{"compound": "free pair of neutral manganese and xenon atoms", "system": "spin-polarized (unrestricted), lowest state found", "method": "scalar-relativistic LDA", "remark": "unlike r2SCAN's", "net number of unpaired spins (1.8 Å apart)": 3}
{"compound": "free pair of neutral nitrogen and iron atoms", "system": "spin-polarized (unrestricted), lowest state found", "method": "scalar-relativistic r²SCAN", "net number of unpaired spins (0.9 Å apart)": 1, "net number of unpaired spins (1 Å apart)": 1, "net number of unpaired spins (1.1 Å apart)": 1, "net number of unpaired spins (1.2 Å apart)": 1, "net number of unpaired spins (1.3 Å apart)": 3, "net number of unpaired spins (1.4 Å apart)": 3}
{"compound": "free pair of neutral lithium and chlorine atoms", "system": "spin-polarized (unrestricted), lowest state found", "method": "scalar-relativistic r²SCAN", "net number of unpaired spins (0.8 Å apart)": 0.00, "net number of unpaired spins (0.9 Å apart)": 0.00, "net number of unpaired spins (1 Å apart)": 0.00, "net number of unpaired spins (1.1 Å apart)": 0.00, "net number of unpaired spins (1.2 Å apart)": 0.00, "net number of unpaired spins (1.3 Å apart)": 0.00}
{"compound": "free pair of neutral boron and scandium atoms", "system": "spin-polarized (unrestricted), lowest state found", "method": "scalar-relativistic r²SCAN", "net number of unpaired spins (1.4 Å apart)": 0.00, "net number of unpaired spins (1.5 Å apart)": 0.00, "net number of unpaired spins (1.6 Å apart)": 0.00, "net number of unpaired spins (1.8 Å apart)": 4}